Simulation summary

| formula | case | functional | remark | ΔE from the pre-impact slab and free projectile to the relaxed slab and everything that left it, at rest [eV] |
|---|---|---|---|---|
| Si0.5Ge0.5(100)-(2×1), with one Cl on each dimer atom | one impact of a neutral 15 eV Ar atom, incident along the normal, aimed at a point 0.1 Å from the highest Si atom, on a line that passes 0.64 Å from Cl 1.9 Å above the top and 0.10 Å from Si at the top, slab at 0 K | PBEsol on r²SCAN geometries | not checked against measurements; a longer run might end differently; one trajectory, not a mean | 2.80 |
| Br/Si(100)-(2×1) (two Br per dimer, one on each atom) | one impact of a neutral 50 eV Ar atom, along the normal, straight-in line passing 0.93 Å from Br (z = +2.1 Å) and 0.70 Å from Si (z = 0), z from the top, slab at 0 K | PBEsol on r²SCAN geometries | not checked against measurements; one trajectory, not a mean | 6.01 |
| F-bearing amorphous SiO₂, rearranged | one impact of a neutral 35 eV Ar atom, vertical incidence, aimed 0.1 Å from the highest Si, line passing 0.89 Å from an F at z = +0.8 Å and 0.10 Å from an Si at z = −0.4 Å (z up from the top), slab 0 K | r²SCAN+rVV10 on r²SCAN geometries | not checked against measurements; one trajectory, not a mean; a learned potential made the glass | 3.89 |
| fluorinated m-HfO₂(1̄11) (18.3 F/nm²) | one impact of a neutral 50 eV Ar atom, incident along the surface normal, aim point 0.1 Å from the topmost Hf, trajectory 0.54 Å from F (1.8 Å above the top) and 0.10 Å from a top Hf, T = 0 K | PBEsol on r²SCAN geometries | not checked against measurements; one trajectory, not a mean | 8.02 |